Computed values

Formula	Symmetry	Case	Functional	Remark	Calculated energy band gap [eV]	experimental value
MgIrZn2	I4/mmm, #139	(100)-oriented surface, 7.6 Å film	HISS+SOC	-	0.0	-
W2MoCrN4	P-62m, #189	-	HSE06	doubtful	0.0	-
Ag2SnSe3	Fdd2	(010) surface, 19.2 Å film	HSE06	-	1.0	bulk Ag2SnSe3 (phase not stated): band gap = 0.84 eV (77 K, photoelectric measurements)
Nb2Mo	I4/mmm, #139	-	r2SCAN	-	0.0	-
TaPO5	P4/nmm, #129	-	HSE06	-	5.4	-
Ti3Pt2NiSi3	P3m1, #156	(11-20)-oriented surface, 4.1 Å film	r2SCAN+rVV10	doubtful: the gap is so narrow that the bands may be crossed or inverted	0.1	-
Ir2In3	P-3m1, #164	-	optB86b-vdW	-	0.0	-
Sc5S2	C2/c, #15	(110)-oriented surface, 11.0 Å film	r2SCAN	-	0.0	-
Nb2Ru	P-3m1	(10-10) surface, 3.9 Å film	HSE06	-	0.0	-
VMo4Ge3	I4/mcm	(101) surface, 6.5 Å film	r2SCAN	-	0.0	-
Zr2Ir6B	Fm-3m, #225	-	sX-LDA	-	0.0	-
BaPdInSn2	-	(100) slab, about 10 Å thick (on the ordered crystal's own axes), with Cd for the outermost In	optPBE-vdW	-	0.0	-